{"compound": "EtSH adsorbed on bare WC(0001), ending in W", "system": "coverage 1.14 per nm², intact", "method": "rev-vdW-DF2", "remark": "at best metastable, as a reacted form is lower in r2SCAN+rVV10", "closest bonding distance of adsorbate S to surface W [Å]": 2.44}